Within DFT-HSE06, Ir on In's site in bixbyite In2O3 [Ia-3] (charge +2, spin 1, on the In site with 6 O at a mean 2.18 Å, about Ci symmetry, nucleus: In with 6 O at 2.10 to 2.37 Å, 3.37 Å from the atom with the most spin, mean of 2 alike) (remark: the isotropic part lacks core polarization) is found to have a ¹¹⁵In isotropic hyperfine constant of 38.4 MHz and an axial hyperfine parameter b for indium-115 (with A∥ = a + 2b) of 4.03 MHz.